Computed values

antiparallel bilayer of MoS2 in AbA CbC stacking, sites lettered from the bottom, anions in capitals by RPA@PBEsol on r²SCAN+rVV10 geometries (remark: not checked against measurements; sensitive to the layer spacing, which this method didn't relax) -> energy measured from that of the AbA BaB registry 14.55 meV per unit cell
the aqueous cleavage of the Ti-O bond of TiF3-OTi(OH)3 (a cluster model of TiO2) by HF, 3 further explicit waters, etchant at 1 mol/L, a path on which the metal first binds the new group by r²SCAN-D4/SMD//B3LYP-D4 (remark: this method missed its lab check; no saddle was found, so a constrained structure stands in for it; includes the metal's uptake of water; the metal may hold too few waters; forms with a further bridge, which can be much lower, were left out) -> ΔG(isolated reactants → transition state 2) for cleavage of the Ti–O bond at 25 °C -6.7 kJ/mol